| Compound | Space group | System | Theory | Remark | Result |
|---|---|---|---|---|---|
| GaAlSb2 | Cm | +0.8% uniaxial strain along [001] | DFT (LDA) | - | energy relative to the unstrained cell 0.369 meV/atom; uniaxial stress, positive in tension 0.549 GPa |
| rock-salt scandium(III) nitride | #225 | shear strain of +2.25% between the [001] and [110] directions | LAK | - | energy relative to the unstrained cell 3.274 meV/atom; shear stress 4.007 GPa |
| tricalcium diphosphide | #164 | under uniaxial strain of +2% in the [11-20] direction, other dimensions fixed | PET-OMat-S (machine-learned potential) | - | energy relative to the unstrained cell 2.533 meV/atom; uniaxial stress, positive in tension 1.515 GPa |
| ZnSnO2 | #6 | +0.75% equibiaxial strain in (001) | SevenNet-0 (machine-learned potential) | - | energy relative to the unstrained cell 0.356 meV/atom; mean in-plane stress, positive in tension 0.479 GPa |
| Sn5S4Se | Immm | +2% biaxial strain in the (001) plane | DFT (LDA) | - | energy relative to the unstrained cell 6.776 meV/atom; mean in-plane stress, positive in tension 2.242 GPa |
| TiCo2Al | #123 | (001) in-plane biaxial strain of +2%, no out-of-plane cell relaxation | SevenNet-l3i5 (machine-learned potential) | - | energy relative to the unstrained cell 10.71 meV/atom; mean in-plane stress, positive in tension 6.617 GPa |
| GeSi3O8 | #71 | +0.75% equibiaxial strain in (001) | rigid-ion Morse (force field) | - | energy relative to the unstrained cell 1.993 meV/atom; mean in-plane stress, positive in tension 4.876 GPa |
| LiAsF6 | R-3 | +3% biaxial strain in the (10-10) plane, other dimensions held | CHGNet 0.3.0+D3(BJ) (machine-learned potential) | - | energy relative to the unstrained cell 3.689 meV/atom; mean in-plane stress, positive in tension 1.544 GPa |
| Rb2Ca2AsSb | #99 | +0.5% equibiaxial strain in (001) | MACE-MPA-0 (machine-learned potential) | - | energy relative to the unstrained cell 0.199 meV/atom; mean in-plane stress, positive in tension 0.169 GPa |
| Cd2STe | #160 | under uniaxial strain of +3% in the [1-100] direction, other dimensions fixed | Stillinger-Weber (force field) | - | energy relative to the unstrained cell 6.706 meV/atom; uniaxial stress, positive in tension 2.461 GPa |
| AgCu2Al | #44 | -1.6% axial strain in the [001] direction | DFT-PBEsol | doubtful | energy relative to the unstrained cell 1.095 meV/atom |
| GeSnS2Se2 | - | sheet, ε_biax = -1.2% in plane | PET-OMAD-S (machine-learned potential) | - | energy relative to the unstrained cell 3.259 meV/atom; mean in-plane stress, positive in tension -1.189 N/m |
| CuInW2O8 | C2/c | +1% biaxial strain in the (001) plane | PET-OMAD-S (machine-learned potential) | - | energy relative to the unstrained cell 1.035 meV/atom; mean in-plane stress, positive in tension 1.482 GPa |
| Pb2AlNbO6 | #123 | +3% axial strain in the [110] direction | DFT-PBE | - | energy relative to the unstrained cell 8.272 meV/atom; uniaxial stress, positive in tension 7.074 GPa |
| MgZnO2 | #123 | (001) in-plane biaxial strain of +3%, no out-of-plane cell relaxation | PET-OMAD-S (machine-learned potential) | - | energy relative to the unstrained cell 17.69 meV/atom; mean in-plane stress, positive in tension 9.036 GPa |
| InGa2Al3N6 | #8 | +1.2% equibiaxial strain in (010) | DFT-PBE | - | energy relative to the unstrained cell 3.656 meV/atom; mean in-plane stress, positive in tension 4.215 GPa |
| TaMoCuAl5 | #123 | (001) in-plane biaxial strain of -3%, no out-of-plane cell relaxation | SevenNet-0 (machine-learned potential) | - | energy relative to the unstrained cell 29.19 meV/atom; mean in-plane stress, positive in tension -11.21 GPa |
| Ta2AsP | Imm2 | +2.25% uniaxial strain along [100], other dimensions held | DFT-PBE | - | energy relative to the unstrained cell 7.959 meV/atom; uniaxial stress, positive in tension 6.830 GPa |
| KCoO2 | #67 | -2% equibiaxial strain in (110) | PET-OMat-S (machine-learned potential) | - | energy relative to the unstrained cell 5.602 meV/atom; mean in-plane stress, positive in tension -3.174 GPa |
| In3AlO6 | R3 | +1.8% shear strain between [1-100] and [0001] | DFT-PBE | - | energy relative to the unstrained cell 0.791 meV/atom; shear stress 1.173 GPa |
| high cristobalite (silicon(IV) oxide) | - | -1% equibiaxial strain in (110) | BKS (force field) | - | energy relative to the unstrained cell 2.870 meV/atom; mean in-plane stress, positive in tension -2.720 GPa |
| CoPtPdZn | Pmm2 | -2% biaxial strain in the (100) plane | SevenNet-l3i5 (machine-learned potential) | - | energy relative to the unstrained cell 8.129 meV/atom; mean in-plane stress, positive in tension -4.622 GPa |
| Be3ZnO3Se | #6 | -1.5% axial strain in the [100] direction | SevenNet-0+D3(BJ) (machine-learned potential) | - | energy relative to the unstrained cell 0.764 meV/atom; uniaxial stress, positive in tension -1.505 GPa |
| orthorhombic barium titanium oxide | - | +1.5% axial strain in the [001] direction | PET-OMat-S+D3(BJ) (machine-learned potential) | - | energy relative to the unstrained cell 1.298 meV/atom; uniaxial stress, positive in tension 2.038 GPa |